Simulation summary

We ran PBE on a (110) slab of θ-Al₂O₃ (11.4 Å slab) and found that its valence band maximum below the vacuum level is 6.42 eV.
We ran PBE on neutral V_{Sc} in monoclinic ScCu₂AlO₄ (P2/m, No. 10) (calculated in a cell of 32 atoms) (remark: doubtful) and found that its net magnetic moment of the simulation cell (spin only) is 0.052 μ_B and its largest local magnetic moment (spin contribution) is 0.014 μ_B.
When tetragonal InGaTe₅ (I4̄, No. 82) is calculated with PBEsol, the V/N is 31.7 Å^3/atom.
When a (112̄0) slab of rhombohedral Al₂NP (R3m, No. 160) (8.6 Å slab) is calculated with HSE06, the E_vac − E_CBM is 4.01 eV.
We ran r²SCAN on a (010) slab of monoclinic NbVO₅ (Cm, No. 8) (3.7 Å slab) and found that its nearest-neighbor distance averaged over all atoms is 1.745 Å, its distance between the top and bottom atomic planes of the slab is 2.728 Å and its minimum distance between any two atoms is 1.618 Å.
When a (001) slab of monoclinic ordered Zr₀.₅Hf₀.₅O₂ (P2/c, No. 13) (7.9 Å slab) is calculated with HSE06@PBE, the E_vac − E_CBM is 1.71 eV.
We ran EAM (force field) on a (110) slab of monoclinic Ta₂W₂Mo₃ (C2/m, No. 12) (13.1 Å slab) and found that its surface energy σ is 2.61 J m-2.
We ran TPSS on F substituting for O in HfO2 (P42/nmc) (25% F) (remark: doubtful) and found that its net magnetic moment of the simulation cell (spin only) is 0.939 μ_B and its largest local magnetic moment (spin contribution) is 0.584 μ_B.
We ran PBE on a (100)-oriented film of TiSi (thickness ≈ 11 Å) and found that its work function Φ is 3.83 eV.
When the (10-10) surface of CaAgP (P-62m) (12.2 Å film) is calculated with PBE (remark: doubtful: the gap is so narrow that the bands may be crossed or inverted), the theoretical E_g (direct) is 0.015 eV.
As measured, Bi (phase not stated) has a mean surface energy of 0.55 J/m² (523 K, approximate value). We ran PBE on a (0001) slab of rhombohedral Bi (R3̄m, No. 166) (15.5 Å slab) (remark: doubtful: it includes the strain energy of another functional's geometry) and found that its surface energy σ is 0.17 J m-2.
We ran MACE-MPA-0 (machine-learned potential) on rhombohedral ZnSiN₂ (R3m, No. 160) and found that its formation energy from the elements is -0.54 eV atom⁻¹.
We ran r2SCAN+rVV10 on a neutral Mo vacancy in MoAlB MAB phase (Cmcm) (30-atom cell) and found that its N(E) within ~0.4 eV of E_F is 0.272 states/eV per atom.
We ran PET-OMat-S (machine-learned potential) on MnFe2Co (Cmmm) and found that its polycrystalline shear modulus in the Voigt-Reuss-Hill approximation is 79.09 GPa, its VRH Young's modulus is 204.1 GPa, its ν_H is 0.290, its polycrystalline longitudinal sound velocity is 5.681 km s⁻¹, its transverse wave speed c_T in a polycrystalline solid is 3.087 km s⁻¹ and its Debye temperature (elastic) is 457.2 K.
We ran RPBE on the (001) surface of Sc2AlN3 (I4/mmm) (6.5 Å film) (remark: doubtful: it includes the strain energy of another functional's geometry) and found that its surface energy σ is 0.83 J m-2.
When the (111) surface of L12 Pd3Sn (Pm-3m) (9.3 Å film) is calculated with PBE, the nearest-neighbor distance averaged over all atoms is 2.818 Å, the distance between the top and bottom atomic planes of the slab is 6.977 Å and the minimum distance between any two atoms is 2.800 Å.
We ran PBE on a (010) slab of orthorhombic ZnTiO₃ (Pna2₁, No. 33) (7.6 Å slab) and found that its E_vac − E_CBM is 4.14 eV.
We ran B3LYP on a neutral Cu interstitial in wurtzite MgTe (P63mc) (under -0.75% of biaxial strain in the (0001) plane, 36-atom cell) (remark: doubtful) and found that its net magnetic moment of the simulation cell (spin only) is 1 μ_B.
We ran PBEsol on the (001) surface of monoclinic InGaO3 (C2/m) (5.9 Å film) and found that its surface energy σ is 1.23 J m-2.
We ran PBE+D3(BJ) on rhombohedral MnBiInTe₄ (R3m, No. 160) and found that its net magnetic moment μ is 0.66 μB/atom.
We ran vdW-DF-cx on the (100) surface of PdNi (Pmmn) (8.1 Å film) and found that its N(E) within ~0.2 eV of E_F is 1.829 states/eV per atom, its electron spin polarization in an energy window around E_F is -78.54 % and its largest local magnetic moment (spin contribution) is 0.929 μ_B.
When 4H-SnSe2 (P63mc) (under -3% of biaxial strain in the (0001) plane) is calculated with LDA, the theoretical E_gap (HOMO-LUMO) is 0.153 eV.
When neutral V_{Zn} in chalcopyrite-type ZnSiP₂ (32 atoms per supercell, pure elements as reference) is calculated with SevenNet-l3i5 (machine-learned potential), the energy of formation is 1.67 eV.
We ran PBE on cubic ordered Mg₀.₂₅Cd₀.₇₅S (Pm3̄m, No. 221) and found that its V/N is 20.2 Å^3/atom.